trigonal K2BiAsSnS6 (space group P3, no. 143) by DFT-r2SCAN → hole effective mass (harmonic mean over directions) 0.854 m_e